First-principles data

| formula | space group | system | functional | remark | step-step repulsion coefficient A (in an energy per length of A/w² for terraces of width w) [meV Å] |
|---|---|---|---|---|---|
| rhodium | Fm-3m | ledge along [010] on the (100)-oriented surface, non-reconstructed, one atomic layer in height | LDA on rescaled PBEsol geometries | not checked against measurements; not resolved from the numerical error | 121 |
| ruthenium | P6_3/mmc | alternating A- and B-type close-packed steps on the (0001) surface, non-reconstructed, one atomic layer in height | r²SCAN+rVV10 on rescaled PBEsol geometries | not checked against measurements; not converged with the slab's thickness or the k-mesh; not resolved from the numerical error | 207 |
| ruthenium aluminide | Pm-3m | ledge along [1-11] on the (110)-oriented surface, non-reconstructed, one atomic layer in height | RPBE on rescaled PBEsol geometries | not checked against measurements; not resolved from the numerical error | -67 |
| iridium | Fm-3m | B-steps, running along a close-packed direction with triangular microfacets, on the (111) surface, non-reconstructed, one atomic layer in height | LDA on rescaled PBEsol geometries | not checked against measurements; not resolved from the numerical error | 463 |
| molybdenum | Im-3m | ledge along [1-10] on the (110)-oriented surface, non-reconstructed, one atomic layer in height | r²SCAN+rVV10 on rescaled PBEsol geometries | not checked against measurements; not resolved from the numerical error | -401 |
| nickel monoaluminide | Pm-3m | surface step running in the [010] direction on the (100) facet with aluminum termination, non-reconstructed, one atomic layer in height | LDA on rescaled PBEsol geometries | not checked against measurements; not converged with the slab's thickness or the k-mesh; fitted to a few narrow terraces | 762 |
| Cu | Fm-3m | step along [010] on the (100) surface, unreconstructed, one layer high | PBEsol | not checked against measurements; not resolved from the numerical error | 122 |
| tungsten | Im-3m | ledge along [1-10] on the (110)-oriented surface, non-reconstructed, one atomic layer in height | LDA on rescaled PBEsol geometries | not checked against measurements; not resolved from the numerical error | -181 |